Computed values

Task: estimate the r2SCAN+D3(BJ) result for Li₅H₄F in R3̄m.
Answer: formation energy -1.05 eV per atom

Q: What does DFT-r2SCAN give for Y₂VSbO₈ in I4̄m2?
A: The formation energy is -2.87 eV per atom.

Q: What does WC give for CaRuPdIn in F-43m?
A: The formation energy is -0.22 eV per atom.

Task: estimate the DFT-r2SCAN result for InGa₄AlSb₆ in P3m1.
Answer: formation energy -0.21 eV per atom

Task: estimate the DFT-PBEsol result for SnMg₃O₄ in P4̄m2.
Answer: formation energy -2.13 eV per atom

Task: estimate the DFT-HSE06 result for Hf₂Zr₄Ni₃Ru₃ in I4/mmm.
Answer: formation energy -0.57 eV per atom

Task: estimate the SCAN result for Ni₂CuIn in I4/mmm.
Answer: formation energy -0.05 eV per atom

Task: estimate the PET-OMat-S (machine-learned potential) result for CuHg₂GaS₄ in I4̄.
Answer: formation energy -0.35 eV per atom